Calculated properties

| Compound | Space group | Case | Method | Remark | Axial ⁹¹Zr hyperfine coupling b (A∥ = a + 2b) [MHz] |
|---|---|---|---|---|---|
| baddeleyite (ZrO2) | - | Al–Si defect pair (AlZr–SiZr), charge 0, spin 1/2, about C1 symmetry, nucleus: Zr with 7 O at 2.07 to 2.22 Å, 2.22 Å from the atom with the most spin | DD-PBE0 on HSE06 geometries | a lower, rearranged state exists; the isotropic part lacks core polarization | 0.66 |
| ZrHfO4 | Pc | Co on the Hf site (CoHf), polar orthorhombic phase, Hf and Zr in alternate (001) planes, charge 0, spin 5/2, about C1 symmetry, nucleus: Zr with 7 O at 2.05 to 2.29 Å, 3.65 Å from the atom with the most spin | r²SCAN on HSE06 geometries | hardly checked against measurements for such a metal; a lower, rearranged state exists; the isotropic part lacks core polarization; in a test radical the isotropic part was over 25% off the all-electron value | -0.51 |